Y2Ag2MgSn (P3m1) / r²SCAN / D(E) averaged from about 0.2 eV below to about 0.2 eV above EF 0.806 states/eV per atom